Simulation summary

Q: What does r2SCAN give for Ni5Pt6Zn (Immm)?
A: The volume magnetization μ_0M is 0.48 T and the degree of spin polarisation at the Fermi energy is -60 %.

Q: What does r2SCAN give for Al12AgY4 (Im-3m, No. 229)?
A: The plasma frequency ω_p is 3.49 eV, the root-mean-square Fermi velocity is 5.47 ×10⁵ m/s and the ρ_0 × λ is 23.6 ×10⁻¹⁶ Ω m².